Simulation summary

According to r²SCAN+rVV10, a sheet of Sn2Se3 [P-3m1] (2 layers) has a mean density of states in a window of roughly ±0.2 eV centred on EF of 0.357 states/eV per atom.

At the HSE06 hybrid DFT level, a (001)-oriented ZrCo₄P₂ surface [P4₂/mnm] (5.2-Å-thick slab) shows a mean density of states in a window of roughly ±0.2 eV centred on EF of 0.247 states/eV per atom, a near-EF spin polarization of 24.45 % and a largest local spin magnetic moment μ_spin of 1.862 Bohr magnetons.

At the r2SCAN meta-GGA level, a (001)-oriented InSn surface [Pmmn] (6.7-Å-thick slab) shows a mean density of states in a window of roughly ±0.2 eV centred on EF of 0.360 states/eV per atom.

At the HSEsol level, ScPtCu [I4mm] shows a mean density of states in a window of roughly ±0.2 eV centred on EF of 0.412 states/eV per atom and an average Fermi velocity of 5.724 10⁵ m/s.